We ran PET-OMat-S (machine-learned potential) on a Mn-for-Ni substitution in copper nickel iridium sulfide CuNiIrS4 (No. 74) (on 1 of 4 sublattice sites) and found that its ΔE_sub is -0.94 eV. We ran DFT-PBEsol on As substituting for Nb in delta′-NbN (P63/mmc) (1 in 24) and found that its ΔE_sub is 5.03 eV. We ran DFT (r2SCAN) on a Ga-for-Si substitution in barium disilicide (No. 212) (on 1 of 16 sublattice sites) (remark: doubtful) and found that its ΔE_sub is -0.21 eV. We ran DFT (LDA) on a Cd-for-Cu substitution in lanthanum copper oxide La2Cu2O5 (No. 55) (on 1 of 8 sublattice sites) (remark: doubtful: it includes the strain energy of another functional's geometry) and found that its ΔE_sub is 0.61 eV. We ran hybrid DFT (HSE06) on an As-for-Se substitution (site 2 of 7) in beryllium cadmium zinc selenide Be3Cd2Zn2Se7 (No. 8) (on 1 of 21 sublattice sites) (remark: doubtful: it includes the strain energy of another functional's geometry) and found that its ΔE_sub is 2.63 eV. When a Ti-for-Hf substitution in intermetallic HfRuPdGa (No. 119) (on 1 of 8 sublattice sites) is calculated with DFT (r2SCAN), the ΔE_sub is 0.07 eV. When a B-for-C substitution (next to 4 Si) in Ge7Si7C2 (No. 1) (on 1 of 4 sublattice sites) is calculated with BEEF-vdW (remark: doubtful: it includes the strain energy of another functional's geometry), the ΔE_sub is -1.10 eV. We ran PET-OMAD-S (machine-learned potential) on a Ca-for-Hf substitution (4-fold site) in hafnium germanide Hf3Ge2 (No. 127) (on 1 of 18 sublattice sites) and found that its ΔE_sub is 1.34 eV. When a Ti-for-Al substitution (site 3 of 3) in intermetallic MoAl5 (No. 182) (on 1 of 30 sublattice sites) is calculated with DFT-PBEsol, the ΔE_sub is -0.02 eV. When a Bi-for-Sn substitution (site 1 of 3) in intermetallic Ba2Ir3AgSn4 (No. 21) (on 1 of 12 sublattice sites) is calculated with OFR2 (remark: doubtful: it includes the strain energy of another functional's geometry), the ΔE_sub is 0.47 eV. We ran SevenNet-0 (machine-learned potential) on a Pt-for-Al substitution in beta1-Cu3Al (No. 225) (on 1 of 8 sublattice sites) and found that its ΔE_sub is 0.46 eV. When Cl substituting for Te (4-fold site) in Pt4AgTe8 (I-4m2) (1 in 16) is calculated with LAK (remark: doubtful: it includes the strain energy of another functional's geometry), the ΔE_sub is -0.63 eV. When a Ba-for-Rb substitution in rubidium gold telluride RbAuTe (No. 194) (on 1 of 8 sublattice sites) is calculated with DFT (LDA) (remark: doubtful: it includes the strain energy of another functional's geometry), the ΔE_sub is -0.71 eV. We ran DFT (LDA) on a Cd-for-Sb substitution in copper indium antimonide Cu4InSb (No. 216) (on 1 of 4 sublattice sites) (remark: doubtful: it includes the strain energy of another functional's geometry) and found that its ΔE_sub is -0.60 eV. When a Cd-for-Ca substitution in calcium palladium arsenide Ca2Pd6As3 (No. 157) (on 1 of 6 sublattice sites) is calculated with MACE-MPA-0 (machine-learned potential), the ΔE_sub is 2.63 eV. When a Cu-for-Au substitution (site 1 of 3) in lanthanum gold gallium silicide La2Au4Ga3Si (No. 21) (on 1 of 12 sublattice sites) is calculated with DFT-PBEsol (remark: doubtful: it relaxed to a cell whose proportions differ from the given one's by over 8%), the ΔE_sub is 0.63 eV.